r²SCAN run on interstitial H at the (211) twin boundary in θ-CuAl2, 1.36 solute atoms per nm² (remark: not checked against measurements; may include another fault beside the boundary) finished: lowest segregation energy relative to the same kind of site in bulk CuAl2 (negative if bound) = -0.12 eV